Relaxed structures from a DFT study of the gas-phase protolysis WO2Cl2 + CH3C(O)OH → WO2(CH3C(O)O)Cl + HCl

They can include metastable forms and fragments. Learned potentials proposed many of the starting structures.

A free molecule (2 C, 1 Cl, 3 H, 4 O and 1 W atoms, singlet), relaxed in ωB97X-D3(BJ):
11
pbc="F F F"
W 1.524 0.509 1.066
C -1.588 -0.62 -1.232
H -2.495 -0.771 -0.633
H -1.775 0.203 -1.941
H -1.324 -1.521 -1.8
C -0.458 -0.212 -0.354
O 0.756 -0.51 -0.619
O -0.618 0.485 0.701
Cl 0.991 1.741 2.905
O 2.388 -0.801 1.694
O 2.598 1.497 0.213

The reactants' complex (2 C, 2 Cl, 4 H, 4 O and 1 W atoms, singlet), relaxed in ωB97X-D3(BJ):
13
pbc="F F F"
W -1.674 -1.084 -0.852
Cl -2.704 -1.026 1.212
Cl -3.565 -1.797 -1.885
O -1.318 0.321 -1.785
O -0.598 -2.325 -1.246
C 1.865 0.79 1.298
H 1.478 1.559 1.986
H 2.067 -0.122 1.872
H 2.777 1.176 0.823
C 0.809 0.523 0.272
O -0.049 -0.354 0.466
O 0.846 1.283 -0.785
H 0.066 1.056 -1.376
